Calculated properties

formula; space group; system; experiment; method; remark; result
Ga7PAs5Sb; Cm; neutral As vacancy (site 2 of 5), 42-atom cell, from the pure elements; -; PBEsol; doubtful; defect formation enthalpy ΔHf 3.17 eV
hexagonal C40 TiSi2(11-20) surface; -; film 6.2 angstroms in thickness; TiSi2 (Fddd): work function = 3.95 eV; PBEsol; -; work function 4.14 eV
LuOBr; R-3m; -; -; rVV10; -; direction-averaged hole mass mh (harmonic mean) 1.666 m₀
Mo2ZnMgN4; #164; phosphorus substituting for nitrogen (next to 3 Mg and 3 Mo), site fraction 1/16; -; r2SCAN+rVV10; -; energy of substitution 3.50 eV
InAuSc(10-10) surface; #194; film 12.4 angstroms in thickness; -; HISS; -; work function 2.98 eV
MoSr2O5; #12; yttrium substituting for strontium (6-fold site), site fraction 1/8; -; r²SCAN; -; energy of substitution -1.01 eV
AlAu2Y3Mg3; #157; -; -; revTPSS; -; DOS within ~0.4 eV of EF 0.620 states/eV per atom
InCuO3; #160; -; -; PBEsol+DMFT; -; "largest long-lived d-shell local moment in the paramagnetic state 0.125 μB; maximum instantaneous local moment of a d shell 0.905 μB"